DFT results

With rev-vdW-DF2, we obtain for the reaction cyclo[C(CH3)CH2CH2CHCH]* → MeCpH* + H* on Hf/N-terminated HfN(100) (MeCpH: 1-methylcyclopentadiene) a d_TS(C-H), breaking bond of 1.83 Å, a magnitude of the TS imaginary frequency with the slab atoms held fixed of 701 1/cm, a q_ads(TS), net Bader charge of -0.77 e and a ΔE_ZPE‡ for the forward reaction of -0.17 eV.

Calculations on the band of the Si-N stretch of NH bonded to Ru and Si (one mode per cell) at the reacting site after the step N-H* + RuCp2 → N-Ru(C5H5)* + CpH on (0001)-oriented β-Si3N4 with 6.0 NH2 and 6.0 NH surface species per nm² (slab model with a cell area of 1.5 nm²) with HSE06-D3(BJ) (remark: not checked against measurements; the product may have lower forms) yield an infrared band strength per cell for out-of-plane polarisation of 47 km/mol.

With RPBE//rev-vdW-DF2, we obtain for Cl transfer from adsorbed SiClN(C(CH3)(NCH(CH3)2))(CH(CH3)2) to the Co/Si-terminated CoSi2(110) surface (forming SiN(C(CH3)(NCH(CH3)2))(CH(CH3)2)* and Cl*) (remark: not checked against measurements) a Δ_rE for separately adsorbed species of -0.96 eV.

With DD-PBE0, we obtain for interstitial H in amorphous InGaZnO4 of low density (5.53 g/cm³) (168-atom sample no. 4, Fermi level at the conduction band minimum, against ½H2) (remark: a learned potential made the glass; not checked against measurements) an E_form (q = +1, most stable site) of -0.59 eV.